Computed values

- AlN (P63mc), ordered alloy with B on 1 of 4 Al sites, wurtzite structure, neutral Al3BN4 cell of symmetry P3m1, B fills whole (0001) planes: DFT (r2SCAN) mean a-axis lattice parameter in terms of the host cell 2.993 Å, mean c lattice constant per host cell 4.817 Å, ΔV per B atom vs. the undoped host -8.3 Å3
- Si (silicon) (#227), ordered alloy formed by replacing 1 out of every 16 Si atoms with In, F-43m Si15In simulation cell, zero net charge: DFT (r2SCAN) mean a-axis lattice parameter in terms of the host cell 5.508 Å, ΔV per In atom vs. the undoped host 12.3 Å3